r²SCAN predicts that N on O's site in a stack of amorphous HfO2 between Ti3AlC(001) electrodes (1.6 Å from the electrode's outer plane at interface 1, at a site bonded to 1 Al + 2 Hf, 7.2×10¹³ per cm²) (remark: one site in one model; not checked against measurements) has a defect formation energy at the electrode Fermi level, referenced to N₂ and O₂ molecules of 2.87 eV.

PBEsol ΔSCF on r²SCAN+rVV10 geometries gives a C atom (in CH2O; bonded to 2 H and O, and to Ru of the surface) of the adsorbed product of the step OMe* → H2C=O* + H* (earlier: OMe is adsorbed alone) on clean Ru(0001) (coverage 0.99 × 10¹⁴ cm⁻²) (remark: not checked against measurements; the product may have lower forms) a core-level C 1s binding-energy shift (relative to C bonded to 3 H and O in gaseous MeOH, after adding the adsorbate-free surface's work function) of -2.91 eV.

HSE06 on r²SCAN+rVV10 geometries predicts that AlN (wurtzite), Gd content 8.33% of cation sites ((0001) film, εxx = εyy = -1%, single SQS cell (Al₄₄Gd₄N₄₈), lowest unconstrained switching pathway found, 48 f.u. switched) (remark: 4f levels left out) has a calculated band-gap energy (at the transition state) of 4.44 eV.

rev-vdW-DF2 predicts that O in place of one Cu atom 4.1 Å below the Cu(111) surface (O relaxes off the site) (remark: this method missed its lab check on pure metals) has an incorporation energy of O in place of Cu (vs. gaseous H₂O less H₂ for O, crystalline Cu for the removed atom) of 2.54 eV.

r²SCAN predicts that an O atom (bonded to 3 Ga at 1.87 to 1.95 Å) in a-InGaZnO (In:Ga:Zn = 2:2:1) (no defects, quench #7) (remark: such values missed their lab check; a learned potential made the glass) has a ¹⁷O NMR quadrupolar coupling parameter C_Q of 6.46 MHz and an EFG tensor asymmetry of 0.37.

dielectric-dependent range-separated hybrid r²SCAN gives the intralayer W interstitial in freestanding monolayer 2H-WSe₂ under 2% biaxial compressive strain (remark: the same atoms are lower as another defect; such values missed their lab check) an E(−1/−2) - E_VBM of 2.82 eV, an E_CBM - E(−1/−2) of -0.16 eV and a vacuum-referenced (-1/-2) charge transition level of -2.88 eV.

PBEsol on rescaled r²SCAN geometries gives an Oᵢ center in WC in P6̄m2, #187 (most favorable position, O surrounded by 3 W and 6 C atoms, supplied by H₂O decomposition with H₂ evolution) (remark: not checked against measurements) a solution energy without ZPE correction of 4.73 eV and a ΔE_sol (with r2SCAN ZPE correction) of 4.57 eV.

ωB97M-V/SMD//B3LYP-D4 gives the third intermediate in the aqueous cleavage of the Si-O bond of SiF3-OSiH3 (a cluster model of SiO2) by OH⁻ (3 further explicit waters, etchant at 1 mol/L, associative path; at this point: adduct) a Wiberg bond order between the central Si and the leaving O of 0.31, a central Si atomic charge (IAO) of 1.94 e and a leaving-oxygen IAO charge of -0.84 e.